At the DD-r2SCAN level, a substitutional As impurity at the O site in monoclinic O2Zr (O site with Zr coordination number 3 and average bond distance 2.09 Å, supercell moment 0 μB for charge +3, 1 μB for charge +2, metastable atomic arrangement for charge +3) (remark: it has rearranged away from the named sites; one charge is never the lowest (negative U); such barriers missed their lab check, and real ones can be far lower) shows a classical barrier for electron capture at charge state +3 (configuration-coordinate diagram) of 1.08 eV and a Marcus barrier for electron capture in charge state +3 of 0.23 eV. According to HISS, Hf on Al's site next to a vacancy of N in wurtzite AlN (P63mc) (net spin 2 μB at charge 0 and 1 μB at charge -1) (remark: from an extrapolated curve; such barriers missed their lab check, and real ones can be far lower) has a classical barrier for electron capture at charge state 0 (configuration-coordinate diagram) of 0.38 eV. According to DD-r2SCAN, a substitutional La impurity at the Hf site in HfO2 (Pca21, orthorhombic) (total spin moment of 1 μB in the 0 charge state and 0 μB in the -1 charge state) (remark: the same atoms are lower as another defect; from an extrapolated curve; such barriers missed their lab check, and real ones can be far lower) has a classical barrier for electron capture at charge state 0 (configuration-coordinate diagram) of 2.07 eV, a classical activation energy for hole capture at charge -1, from the CC diagram of 0.00 eV and a Marcus barrier height for hole trapping at the defect with charge -1 of 0.01 eV. According to r2SCAN meta-GGA, an O-site vacancy next to a substitutional Hf impurity at the In site in bixbyite In2O3 (Ia-3, cubic) (6-fold O-coordinated In site, mean distance 2.19 Å, total magnetic moment 1 μB for q = +2 and 0 μB for q = +1) (remark: the pair isn't bound at some charges; from an extrapolated curve; such barriers missed their lab check, and real ones can be far lower) has a classical barrier for electron capture at charge state +2 (configuration-coordinate diagram) of 0.08 eV and a Marcus barrier for electron capture in charge state +2 of 0.10 eV. At the DD-r2SCAN level, an oxygen divacancy in ordered Hf0.5Zr0.5O2 (Pc, monoclinic) (Hf2Zr1-coordinated O site (⟨d⟩ 2.11 Å) and Hf2Zr2-coordinated O site (⟨d⟩ 2.19 Å), net magnetization 1 μB at charge -1, 0 μB at charge -2, charge -1 in a metastable form) (remark: one charge is never the lowest (negative U); such barriers missed their lab check, and real ones can be far lower) shows a classical barrier for electron capture at charge state -1 (configuration-coordinate diagram) of 0.04 eV and a Marcus barrier for electron capture in charge state -1 of 0.02 eV. According to HSE06 hybrid DFT, a substitutional As impurity at the O site in corundum (Al2O3) (total spin moment of 1 μB in the +2 charge state and 0 μB in the +1 charge state) (remark: one charge is never the lowest (negative U); such barriers missed their lab check, and real ones can be far lower) has a classical barrier for electron capture at charge state +2 (configuration-coordinate diagram) of 2.26 eV, a Marcus barrier for electron capture in charge state +2 of 2.42 eV, a classical activation energy for hole capture at charge +1, from the CC diagram of 0.69 eV and a Marcus barrier height for hole trapping at the defect with charge +1 of 0.46 eV. At the r2SCAN meta-GGA level, Zn on Si's site in 4H-SiC (P63mc) (on the hexagonal site of Si, net spin 3 μB at charge +1 and 2 μB at charge 0) (remark: the spin is unsure; one charge would lose its carrier to a band; the carrier changes its orbital on the way; such barriers missed their lab check, and real ones can be far lower) shows a classical activation energy for hole capture at charge 0, from the CC diagram of 0.06 eV and a Marcus barrier height for hole trapping at the defect with charge 0 of 0.06 eV. At the r2SCAN meta-GGA level, Ni on Ga's site in zinc-blende GaP (F-43m) (net spin 3 μB at charge 0 and 2 μB at charge -1) (remark: from an extrapolated curve; such barriers missed their lab check, and real ones can be far lower) shows a classical barrier for electron capture at charge state 0 (configuration-coordinate diagram) of 2.35 eV and a classical activation energy for hole capture at charge -1, from the CC diagram of 0.21 eV. According to r2SCAN meta-GGA, an O-site vacancy next to a substitutional Si impurity at the Zn site in OZn (total spin moment of 1 μB in the +3 charge state and 0 μB in the +2 charge state) (remark: one charge is never the lowest (negative U); the pair isn't bound at some charges; from an extrapolated curve; such barriers missed their lab check, and real ones can be far lower) has a classical barrier for electron capture at charge state +3 (configuration-coordinate diagram) of 0.02 eV. According to r2SCAN meta-GGA, W in an interstitial position in AsGa (total spin moment of 2 μB in the +2 charge state and 1 μB in the +1 charge state) (remark: from an extrapolated curve; such barriers missed their lab check, and real ones can be far lower) has a classical barrier for electron capture at charge state +2 (configuration-coordinate diagram) of 0.42 eV and a classical activation energy for hole capture at charge +1, from the CC diagram of 0.02 eV. At the r2SCAN meta-GGA level, H in an interstitial position next to a C interstitial in cubic diamond (C) (total spin moment of 1 μB in the 0 charge state and 0 μB in the -1 charge state) (remark: such barriers missed their lab check, and real ones can be far lower) shows a classical barrier for electron capture at charge state 0 (configuration-coordinate diagram) of 2.01 eV and a Marcus barrier for electron capture in charge state 0 of 1.51 eV. According to r2SCAN meta-GGA, a substitutional Ag impurity at the Ti site in tetragonal O3SrTi (I4/mcm, tetragonal) (total spin moment of 0 μB in the +1 charge state and 1 μB in the 0 charge state) (remark: the same atoms are lower as another defect; one charge is never the lowest (negative U); the carrier changes its orbital on the way; depends on the cell's size; may include a distortion of the host itself; from an extrapolated curve; such barriers missed their lab check, and real ones can be far lower) has a classical barrier for electron capture at charge state +1 (configuration-coordinate diagram) of 0.17 eV. At the r2SCAN meta-GGA level, a substitutional Zr impurity at the Si site next to a substitutional S impurity at the O site in α-quartz O2Si (total spin moment of 0 μB in the 0 charge state and 1 μB in the -1 charge state) (remark: such barriers missed their lab check, and real ones can be far lower) shows a classical barrier for electron capture at charge state 0 (configuration-coordinate diagram) of 0.12 eV. According to HISS, P on Si's site next to a vacancy of N in β-Si3N4 (P63/m) (on the N site with 3 Si neighbours at a mean 1.74 Å, net spin 0 μB at charge -2 and 1 μB at charge -3) (remark: a lower electronic state was found; it has rearranged away from the named sites; such barriers missed their lab check, and real ones can be far lower) has a classical barrier for electron capture at charge state -2 (configuration-coordinate diagram) of 0.05 eV and a Marcus barrier for electron capture in charge state -2 of 0.03 eV. According to HISS, a substitutional S impurity at the N site next to a substitutional F impurity at the N site in GaN (total spin moment of 0 μB in the +3 charge state and 1 μB in the +2 charge state, with a metastable structure in the +3 charge state) (remark: one charge is never the lowest (negative U); the pair isn't bound at some charges; one vibration describes it poorly; from an extrapolated curve; such barriers missed their lab check, and real ones can be far lower) has a classical barrier for electron capture at charge state +3 (configuration-coordinate diagram) of 0.00 eV, a Marcus barrier for electron capture in charge state +3 of 0.00 eV and a Marcus barrier height for hole trapping at the defect with charge +2 of 0.17 eV. According to DD-r2SCAN, Ge on Y's site in cubic Y2O3 (Ia-3) (on the Y site with 6 O neighbours at a mean 2.28 Å, net spin 0 μB at charge -1 and 1 μB at charge -2, in a metastable form at charge -1) (remark: one vibration describes it poorly; the carrier changes its orbital on the way; from an extrapolated curve; such barriers missed their lab check, and real ones can be far lower) has a classical barrier for electron capture at charge state -1 (configuration-coordinate diagram) of 0.04 eV.